gaseous CH3Cl (name: chloromethane) was studied in B2GP-PLYP-D3(BJ)//ωB97X-D3(BJ) (remark: not checked against measurements), where its adiabatic electron affinity for forming the anion as weakly bound fragments equals 0.22 eV and its negative-ion vertical detachment energy (ion made up of loosely held fragments) equals 3.69 eV. Within PBE0-D3(BJ)//ωB97X-D3(BJ), gaseous Hf(NEtMe)4 (name: tetrakis(ethylmethylamido)hafnium (TEMAH)) (remark: not checked against measurements; more diffuse functions might bind the anion more; the ion is at best metastable) is found to have an electron affinity E(optimized neutral) − E(optimized anion) of -0.66 eV and an anion vertical electron detachment energy (VEDE) of 0.27 eV. gaseous CH2FCH2F (name: 1,2-difluoroethane) was studied in r²SCAN-D4//ωB97X-D3(BJ) (remark: not checked against measurements; the ion is at best metastable; a dipole-bound anion wouldn't show in this basis), where its adiabatic electron affinity for forming the anion as weakly bound fragments equals -0.53 eV. Within PBE0-D3(BJ)//ωB97X-D3(BJ), gaseous ZnEt(NEt2) (name: (diethylamido)(ethyl)zinc) (remark: not checked against measurements; the ion is at best metastable) is found to have an electron affinity E(optimized neutral) − E(optimized anion) of -0.34 eV and an anion vertical electron detachment energy (VEDE) of 0.68 eV. Within ωB97M-V//ωB97X-D3(BJ), gaseous SiH(NHtBu) (name: (tert-butylamido)hydridosilicon) (remark: not checked against measurements; more diffuse functions might bind the anion more; the ion is at best metastable) is found to have an electron affinity E(optimized neutral) − E(optimized anion) of -0.09 eV and an anion vertical electron detachment energy (VEDE) of 0.09 eV. gaseous C6H5Br (name: bromobenzene) was studied in ωB97M-V//ωB97X-D3(BJ) (remark: not checked against measurements), where its electron affinity E(optimized neutral) − E(optimized anion) equals 0.04 eV and its anion vertical electron detachment energy (VEDE) equals 2.39 eV. gaseous GaMe2(OtBu) (name: (tert-butoxo)dimethylgallium) was studied in ωB97M-V//ωB97X-D3(BJ) (remark: not checked against measurements; the ion is at best metastable), where its electron affinity E(optimized neutral) − E(optimized anion) equals 0.00 eV and its anion vertical electron detachment energy (VEDE) equals 0.99 eV. Within ωB97M-V//ωB97X-D3(BJ), gaseous SeCl4 (name: selenium tetrachloride) is found to have an electron affinity E(optimized neutral) − E(optimized anion) of 3.61 eV. gaseous GeH3(OMe) (name: methoxygermane) was studied in CCSD(T)//ωB97X-D3(BJ) (remark: not checked against measurements; the ion is at best metastable), where its electron affinity E(optimized neutral) − E(optimized anion) equals -0.75 eV and its anion vertical electron detachment energy (VEDE) equals 1.04 eV. gaseous RuF6 (name: ruthenium hexafluoride) was studied in ωB97M-V//ωB97X-D3(BJ) (remark: not checked against measurements; far from the other functionals), where its electron affinity E(optimized neutral) − E(optimized anion) equals 6.97 eV and its anion vertical electron detachment energy (VEDE) equals 7.24 eV. Within PBE0-D3(BJ)//ωB97X-D3(BJ), gaseous ZnH(OEt) (name: ethoxohydridozinc) (remark: not checked against measurements; the ion is at best metastable) is found to have an electron affinity E(optimized neutral) − E(optimized anion) of 0.00 eV and an anion vertical electron detachment energy (VEDE) of 0.88 eV. gaseous Ni(iPr-amd) (name: (N,N'-diisopropylacetamidinato)nickel) was studied in B2GP-PLYP-D3(BJ)//ωB97X-D3(BJ) (remark: not checked against measurements; lacks the spin-orbit correction), where its adiabatic electron affinity (rearranged anion) equals 0.36 eV.